ordered In<sub>0.75</sub>Al<sub>0.25</sub>P (I-42m, #121) was studied in r2SCAN+D3(BJ) (remark: doubtful: it includes the strain energy of another functional's geometry), where its formation energy per atom equals -0.46 eV/atom.

Within PBE, LuAlGa<sub>2</sub>O<sub>6</sub> (Cm, #8) (remark: doubtful: it includes the strain energy of another functional's geometry) is found to have a formation energy per atom of -2.37 eV/atom.

Within PET-OMAD-S (machine-learned potential), half-Heusler yttrium platinum antimonide is found to have a formation energy per atom of -1.23 eV/atom.

WRuO4 (Cmmm) was studied in PBE (remark: doubtful: it includes the strain energy of another functional's geometry), where its formation energy per atom equals -1.52 eV/atom.

Cs<sub>3</sub>Sn<sub>2</sub>PbBr<sub>9</sub> (P-3m1, #164) was studied in PBE, where its formation energy per atom equals -1.35 eV/atom.

Within PET-OMat-S (machine-learned potential), Ta<sub>3</sub>Hf<sub>3</sub>Ti<sub>2</sub>Si<sub>8</sub> (Pmm2, #25) is found to have a formation energy per atom of -0.39 eV/atom.

ordered In<sub>0.25</sub>Al<sub>0.75</sub>As<sub>0.25</sub>P<sub>0.25</sub>Sb<sub>0.5</sub> (Pmm2, #25) was studied in PET-MAD-S 1.6 (machine-learned potential), where its formation energy per atom equals -0.37 eV/atom.

Within PW91, Li<sub>2</sub>AsPSe<sub>4</sub> (P1, #1) is found to have a formation energy per atom of -0.56 eV/atom.

Mg<sub>2</sub>Cd<sub>4</sub>SSe<sub>5</sub> (P3m1, #156) was studied in PET-OMAD-S (machine-learned potential), where its formation energy per atom equals -0.79 eV/atom.

LiSrIn<sub>3</sub>P<sub>4</sub> (P-43m, #215) was studied in PBE+D3, where its formation energy per atom equals -0.50 eV/atom.

Ga<sub>2</sub>SbBi (R3m, #160) was studied in PET-OMAD-S (machine-learned potential), where its formation energy per atom equals -0.03 eV/atom.

Within PBE, NaH4AsO5 (P21/m) (remark: doubtful: it includes the strain energy of another functional's geometry) is found to have a formation energy per atom of -1.21 eV/atom.

ScInAlGaO<sub>6</sub> (R3, #146) was studied in LDA (remark: doubtful: it includes the strain energy of another functional's geometry), where its formation energy per atom equals -2.80 eV/atom.

Within LDA, GaAl5As6 (Pmm2) is found to have a formation energy per atom of -0.47 eV/atom.

An isolated sheet of ScSbSe<sub>2</sub>Te (R3m, #160) (1-layer-thick film) was studied in PBE+D3(BJ), where its formation energy per atom equals -0.73 eV/atom.

Within PBEsol, ZrGeSi<sub>4</sub>N<sub>8</sub> (Pm, #6) is found to have a formation energy per atom of -1.03 eV/atom.

BiTaSe<sub>4</sub> (Cm, #8) was studied in PET-MAD-S 1.6 (machine-learned potential) (remark: doubtful: it includes the strain energy of another functional's geometry), where its formation energy per atom equals -0.48 eV/atom.

An isolated sheet of CaCdI<sub>4</sub> (P2/m, #10) (1-layer-thick film) was studied in PBE+D3 (remark: doubtful: it includes the strain energy of another functional's geometry), where its formation energy per atom equals -1.42 eV/atom.

Within r2SCAN, NaLaHfSnO<sub>6</sub> (I-4, #82) is found to have a formation energy per atom of -3.00 eV/atom.

Within PET-MAD-S 1.6+D3(BJ) (machine-learned potential), rock-salt NaBr (Fm-3m) is found to have a formation energy per atom of -1.98 eV/atom. Experiment gives it a formation enthalpy of -86.73 kcal/mol, or -1.88 eV/atom (291 K).

Within LDA, α-molybdenum digermanide (remark: doubtful: it includes the strain energy of another functional's geometry) is found to have a formation energy per atom of -0.25 eV/atom.

PtNiGeSi (Pmn2<sub>1</sub>, #31) was studied in revTPSS (remark: doubtful: it includes the strain energy of another functional's geometry), where its formation energy per atom equals -0.52 eV/atom.

ordered Ba<sub>0.5</sub>Sr<sub>0.5</sub>SiN<sub>2</sub> (Cmc2<sub>1</sub>, #36) was studied in PBE (remark: doubtful: it includes the strain energy of another functional's geometry), where its formation energy per atom equals -1.16 eV/atom.

Within SevenNet-0 (machine-learned potential), In<sub>4</sub>BP<sub>5</sub> (Cm, #8) is found to have a formation energy per atom of -0.08 eV/atom.